We ran r²SCAN on Hf₂ZrTiO₈ (Cm) (at 4 GPa) and found that its harmonic average of the effective mass of holes over crystal directions is 2.707 m_e.
When YSc4InN6 (Cm) is calculated with r²SCAN, the harmonic average of the effective mass of holes over crystal directions is 0.431 m_e.
We ran optB86b-vdW on Ga₄Te₂SeS (P3m1) (remark: doubtful: the gap is so narrow that the bands may be inverted) and found that its harmonic average of the effective mass of holes over crystal directions is 0.274 m_e.
When CuBiSCl2 (Cmcm) (+2% uniaxial strain along [100]) is calculated with LDA (remark: doubtful), the harmonic average of the effective mass of holes over crystal directions is 1.032 m_e.
We ran GGA-PBE on CsScMo₂O₈ (P-3m1) (+0.5% uniaxial strain along [1-100]) (remark: doubtful) and found that its harmonic average of the effective mass of holes over crystal directions is 3.561 m_e.
When LaBiAl₂O₆ (P4₂/mcm) (at 16 GPa) is calculated with GGA-PBEsol, the harmonic average of the effective mass of holes over crystal directions is 0.729 m_e.
When KNaCr₂F₈ (Immm) is calculated with GGA-PBEsol (remark: doubtful), the harmonic average of the effective mass of holes over crystal directions is 8.043 m_e.
We ran revTPSS on Y₂CdSe₄ (P3m1) (at 1.5 GPa) and found that its harmonic average of the effective mass of holes over crystal directions is 1.711 m_e.